Simulation summary

| formula | space group | case | method | N(E) within ~0.4 eV of E_F [states/eV per atom] |
|---|---|---|---|---|
| NiCo8B2Si4 | I-42m | - | HSE | 0.443 |
| intermetallic Y3Ni2AuIn3 | P31m | scandium-on-yttrium substitution (Sc_Y), 1 of 9 replaced | r2SCAN+SOC | 0.590 |